SnS-type Janus monolayer Si₂SSe having Si–S atoms on the top face and Si–Se atoms on the bottom face, in a form with the cell's two metals shifted opposite ways, on the polar form's lattice by DFT-r2SCAN (remark: not checked against measurements; the gap closes away from the polar form, so it's sensitive to the k-mesh; the gap closes, so it's sensitive to the k-mesh) -> total energy minus that of the polar form 326.57 meV per 4-atom cell
Si–Si cleavage step in silicon wet etching by aqueous OH⁻ with N(CH₃)₄⁺ (cluster model Si(SiH₃)₂F-SiH₃), explicit solvation by 3 extra waters, 1 molar etchant in preassociated form, associative channel by LC-ωPBE-D3(BJ)/SMD//B3LYP-D4 (remark: this method missed its lab check; the change with temperature is unreliable) -> log10 of the Eyring rate constant per bond (s⁻¹) at 80 °C and 1 M preassociated etchant 6.8
O vacancy near the interface of HfO2/SiO2 on Si(001) (model 2), 0.5 Å into the Si from interface 1, the upper (001) face of Si against SiO2, total charge 0, reaction: Si-Si + H2O → Si-OH + H-Si by DFT-r2SCAN (remark: one path at one site in one model; only H's modes are counted, with one too many at the saddle; not checked against measurements) -> ΔE_ZPE‡ (forward, H) -0.081 eV, zero-point energy correction to the forward activation energy, with deuterium -0.057 eV, ΔZPE of the reverse barrier with hydrogen 0.023 eV, ΔE_ZPE,rev (D) 0.017 eV, zero-point energy contribution to ΔE of reaction, with hydrogen -0.104 eV, reaction ZPE change, products minus reactants, with D -0.074 eV
insertion reaction GaF₃ + SiHCl → Ga(SiHClF)F₂ in the gas phase by collision theory for hard spheres 5 Å across (remark: not checked against measurements; no saddle was found, and the real rate may be far lower; may be far slower at low pressure) -> log10 rate constant (upper bound, cm3 molecule-1 s-1, 100 °C, high-P limit) -9.5, log10 rate constant (upper bound, cm3 molecule-1 s-1, 200 °C, high-P limit) -9.4, log10 rate constant (upper bound, cm3 molecule-1 s-1, 300 °C, high-P limit) -9.4, log10 rate constant (upper bound, cm3 molecule-1 s-1, 400 °C, high-P limit) -9.3
amorphous InGaZnO_x (In/Ga/Zn molar ratio 1/1/2), O atom (of a hydroxyl; neighbours Zn at 1.98 Å (which has 5 O), Zn at 2.05 Å (4 O), In at 2.33 Å (6 O); H at 1.002 Å; 1.0 Å from the defect) at interstitial H (charge +1; as a hydroxyl; nearest metals Zn at 2.2 Å, Zn at 2.4 Å, Zn at 2.5 Å, Ga at 2.5 Å and In at 2.7 Å), broadened by 1 eV, energy scale aligned to the experimental peak of ZnO by r2SCAN with half a core hole (remark: such values missed their lab check; a learned potential made the glass) -> leading-edge position of the O K-edge XAS at σ_abs = 0.25 Mb 533.73 eV, centre of gravity of the oxygen K-edge X-ray absorption spectrum over 528–548 eV 540.28 eV, 1st peak energy in O K-XANES (of 2 peaks) 536.8 eV, absorption peak position E_peak at the O K edge (peak 2 of 2) 540.1 eV
tetragonal (P42/nmc) HfO2 with Al on 3.12% of the cation sites and H on 1.56% of the anion sites, stress-free, one quasi-random Hf31AlO63H cell by r2SCAN+rVV10 (remark: this method missed its lab check; the tetragonal cell is distorted, and is tetragonal only on average) -> energy relative to the polar orthorhombic Pca2_1 phase 58.8 meV per formula unit
H₂* → 2 H* on Si-terminated NiSi₂(111) with 7.8 Cl atoms per nm² preadsorbed, A = 1.15 nm² by harmonic transition-state theory on r2SCAN+rVV10//rev-vdW-DF2 (remark: the same calculation in rev-vdW-DF2 missed its lab check on clean surfaces' barriers; a stray imaginary mode, so a lower structure may lie near; DFT didn't follow the whole path) -> 200 °C forward rate constant, log10(k/s⁻¹) -0.7, 300 °C forward rate constant, log10(k/s⁻¹) 1.3, 400 °C forward rate constant, log10(k/s⁻¹) 2.7, log10 k_b (s⁻¹ per site, unit coverages) at 300 °C 7.0, log10 of the reactive sticking probability at 300 °C, assuming no blocking by the layer -10.2
the gas-phase ligand exchange RuH2(O)F2 + SiH4 → RuH3(O)F + SiH3F by transition-state theory with Eckart tunneling on ωB97M-V//ωB97X-D3(BJ) (remark: not checked against measurements; a species has a lower, rearranged form) -> log10 k_HPL at 100 °C (k in cm³/molecule/s) -18.4, log10 k_HPL at 200 °C (k in cm³/molecule/s) -17.3, log10 k_HPL at 300 °C (k in cm³/molecule/s) -16.6, log10 k_HPL at 400 °C (k in cm³/molecule/s) -16.1
tungsten, diffusion of tungsten-site platinum via tungsten vacancies, path: the lowest for long-range travel by RPBE (remark: the same calculation in PBEsol missed its lab check) -> ΔV_m (> 0 if the migration barrier rises under compression) 1.3 Å³, lowest slope of migration energy vs. tensile biaxial strain in the (110) plane among hop orientations -77 meV/%, dE_m/dε for in-plane biaxial strain, (110) plane (ε > 0 in tension, max. over orientations) 40 meV/%, lowest (signed) strain coefficient of the migration energy among orientations, under uniaxial tension along [100] -17 meV/%, highest change in migration barrier per unit tensile strain over all orientations, uniaxial stress along [100] 2 meV/%
H2O adsorbed on Rh(111) precovered with 1.3 hfac per nm², 1.57 nm² cell, hfac: hexafluoroacetylacetonate by RPBE//rev-vdW-DF2 (remark: the same calculation in rev-vdW-DF2 missed its lab check on clean surfaces; the clean surface's cell may differ in width) -> E_ads − E_ads(clean surface), positive if weaker -0.42 eV
m-hafnia, oxygen-site tellurium, charge +1, spin 1/2, on the O site with 3 Hf at a mean 2.08 Å, about C1 symmetry, nucleus: Hf with 6 O at 2.02 to 2.29 Å and 1 Te at 2.68 Å, 2.68 Å from the atom with the most spin by DFT-HSE06 (remark: this charge is never the stable one) -> Voronoi atomic spin population ρ 0.103 electrons, PAW-sphere s spin population of the atom 0.003 electrons, atomic p spin population ρ_p (PAW sphere) 0.007 electrons, integrated d spin density inside the atomic PAW sphere 0.060 electrons
amorphous Ga-Zn oxide (Ga:Zn = 1:1), O atom (bonded to 2 Ga at 1.77 to 1.78 Å), defect-free, quenched sample 8 by DFT-r2SCAN (remark: such values missed their lab check; a learned potential made the glass) -> oxygen-17 quadrupolar coupling C_Q -6.27 MHz, EFG asymmetry parameter η 0.41
reaction MoH2Cp2* → MoH2(Cp)* + (Cp)* on Mo(110) precovered with 1.7 (Cp) per nm², A = 1.75 nm² by RPBE//rev-vdW-DF2 (remark: the clean surface was searched harder than the layer) -> transition-state energy relative to that on the clean surface, both referenced to the gas phase 1.06 eV
GaN (P63mc) with Al on 2.78% of the Ga sites (1.2×10²¹ cm⁻³), periodic array of neutral dopants, at the undoped r2SCAN lattice, no spin-orbit coupling by HSE06 on r2SCAN geometries (remark: not checked against measurements) -> number of mobile carriers per dopant in the bands of the host 0.00, calculated E_g (undoped host) 3.199 eV, calculated lowest unoccupied minus highest occupied band energy in the doped supercell over the k-point set 3.240 eV
perovskite CaTiO3 with 2 In for Ti and 1 O vacancy in 8 formula units, lowest arrangement found, stress-free, space group P1, pseudocubic axes a ≤ b ≤ c by DFT (LDA) (remark: the same calculation in r2SCAN+rVV10 missed its lab check; the cell is polar, so this may be a frozen ferroelectric's response) -> soft-mode wavenumber along a 103 1/cm, soft-mode frequency along the b axis 109 1/cm, frequency of the soft mode polarized along c 67 1/cm, proportion of the ionic dielectric response along a arising from the soft phonon 0.11, Δε_soft/ε_ion along b 0.27, fraction of the c-axis ionic permittivity due to the soft mode 0.18
gas-phase protolysis Cu(dmap)2 + HCOOH → Cu(HCOO)(dmap) + Hdmap, Hdmap: 1-dimethylamino-2-propanol, dmap: 1-dimethylamino-2-propoxide by PBE0-D3(BJ)//ωB97X-D3(BJ) (remark: the same calculation in ωB97M-V missed its lab check on transition metals' reaction enthalpies) -> H(products) − H(reactants) at 298 K 8.0 kJ mol⁻¹
amorphous Ga-Zn-O with Ga:Zn = 1:2, Zn atom (bonded to 5 O at 1.97 to 2.30 Å), pristine, quenched model 5 by DFT-r2SCAN (remark: such values missed their lab check; a learned potential made the glass) -> C_Q(⁶⁷Zn) -15.3 MHz, EFG asymmetry parameter η 0.77
bare, unpassivated NiSi(010) (space group No. 62, Pnma setting, b shortest), C atom (in C6H7; bonded to 3 H and C) of reacted Pt(MeCp)Me3 (split into C2H6Pt (on Ni and Si), C6H7 (on Ni and Si) and CH3 (on Si)), 0.89 nm⁻² coverage by r2SCAN ΔSCF on r2SCAN+rVV10 geometries (remark: its lab check passed, but had no case like this; the thin slab distorts; the surface is metastable, as it has a lower form; other products may be lower) -> C 1s BE (vs. E_F, one-point calibration to experiment) 284.95 eV
the reaction Al(CH3CH(CH2)CH3)3* → Al(CH3CH(CH2)CH3)2* + CH3CH(CH2)CH3* on Al/Sc-terminated Al3Sc(111) precovered with 2.5 (Cp) per nm², 2.03 nm² cell by rev-vdW-DF2 (remark: this method missed its lab check on clean surfaces' barriers; the surface itself rearranges; it binds differently on the clean surface) -> transition-state energy relative to that on the clean surface, both referenced to the gas phase 1.10 eV
the reaction HfNI3* → HfI3* + N* on Hf/N-terminated HfN(100) by r2SCAN+rVV10//rev-vdW-DF2 (remark: the same calculation in rev-vdW-DF2 missed its lab check; further bonds break past the saddle) -> activation energy from the adsorbed reactant 3.28 eV
SnO2 (P42/mnm) with V on 4.17% of the Sn sites (1.1×10²¹ cm⁻³), periodic array of neutral dopants, at the undoped r2SCAN lattice, no spin-orbit coupling by LAK on r2SCAN geometries (remark: not checked against measurements) -> calculated average majority-spin V d-level energy in the gap above the valence-band edge 0.78 eV, calculated E_d,min − E_V for the majority-spin V d level in the gap 0.78 eV, calculated highest energy of the majority-spin V d-like gap state above the top of the valence band 0.79 eV, fractional occupation of the majority-spin V d level within the gap 100 %, V character of the majority spin in-gap V d level 82 %
the reaction NiCl2* + B* → NiCl* + BCl* on Ni(111) by r2SCAN+rVV10//rev-vdW-DF2 (remark: this method puts whole depositions too far uphill) -> reaction energy with each species adsorbed separately -0.13 eV
silicon carbide in P6₃mc, primary knock-on carbon atom, 4H stacking, struck atom on one of the non-equivalent sites with 4 Si first neighbours, 0 K cell of 192 atoms, knocked approx. 3° off the direction opposite a bonded neighbour, 68° from a first-neighbour direction, polar angle 112° from c, Si atom 3.2 Å ahead along the recoil line and 1.6 Å off it, individual trajectory with 22.6 eV initial kinetic energy by PBEsol on r2SCAN geometries (remark: not checked against measurements) -> highest potential energy of any trajectory frame, referenced to the ideal crystal 17.34 eV
hydroxyl-covered (0001) face of alpha-Al₂O₃ bearing 15.3 bridged OH groups per square nanometre, Zr atom (bonded to 4 O, and to 3 O of the surface) of intact adsorbed Zr(OMe)4, 0.73 nm⁻² coverage by r2SCAN on r2SCAN+rVV10 geometries -> Bader atomic charge q(Zr) in the electronic ground state 2.66 e, Bader charge of Zr with the core hole (hole charge included) 2.70 e, extra electrons in the adsorbate's Bader volumes with the core hole relative to the ground state (overestimate of charge transfer) 0.25